Simulation summary

formula  system  method  RPA energy released on O$_2$ uptake [eV per molecule]
rock salt ZrC  reaction: uptake_O2  the RPA on a reaction (on r2SCAN's orbitals)  9.07